DFT results

La5Ge3 (P63/mcm) by r2SCAN+rVV10 → spin magnetic moment of La 0.15 μB